Computed values

crystal  symmetry  theory  remark  maximum zone-center phonon frequency (no LO-TO splitting) [cm^-1]
Cd8SeTe7  Pmm2  PET-OMat-S+D3(BJ) (machine-learned potential)  without LO-TO splitting  172
NbFeIrNi  #47  PET-OMat-S (machine-learned potential)  without LO-TO splitting  239
TiNi6Si  #123  PET-OMat-S (machine-learned potential)  without LO-TO splitting  307
DyCu2Pb2  I4/mmm  PET-OMat-S (machine-learned potential)  without LO-TO splitting  164
CaLaCo2Si4  #38  PET-OMat-S (machine-learned potential)  without LO-TO splitting  374
Y3Pd2Sn7  #166  MACE-MPA-0 (machine-learned potential)  without LO-TO splitting  196
hcp Ru  P63/mmc  GFN1-xTB (tight binding)  without LO-TO splitting  198
Y4CuAuZn2  Pmm2  MACE-MPA-0 (machine-learned potential)  without LO-TO splitting  145